Calculated properties

| Crystal | Symmetry | Method | Refractive index at 589 nm at 36° to the c axis | Principal refractive index at 589 nm (15° from a) | Index of refraction along b at a wavelength of 589 nm |
|---|---|---|---|---|---|
| CaFeAs2O7 | P21/c | r2SCAN+U shifted to the HSE06 gap | 1.78 | 1.81 | 1.82 |